DFT results

Al2B3N3As2 (space group R3m) by r2SCAN+rVV10 → density of states within about 0.2 eV of the Fermi level 0.118 states/eV per atom